DFT results

formula; space group; theory; remark; net spin moment [μ_B/atom]
RbTe; Pbam, No. 55; DFT (r2SCAN); -; 0.00
Ni5Nb2O10; Cmmm; r2SCAN+U; -; 0.00
VAg2RbSe4; Pma2, No. 28; r2SCAN+rVV10; -; 0.00
PdCr2Se4; Fd-3m; DFT (r2SCAN); -; 0.72
CuMnSe2; I-42d; r2SCAN+rVV10; -; 1.00
ZrNbN3; R3c; DFT (r2SCAN); -; 0.00
LiErO2; I41/amd; DFT (PBE); 4f moments left out; 0.00
BeRa2F6; I4/mmm, No. 139; r2SCAN0; -; 0.00
RhSBr5; P-1, No. 2; r2SCAN+rVV10; -; 0.00
CuFe2Ge2; Pmma, No. 51; DFT (PBE); -; 0.00
Pt2Pd3La; P6_222, No. 180; DFT (r2SCAN); -; 0.00
TlSm; P4/mmm, No. 123; DFT (PBE); 4f moments left out; 0.00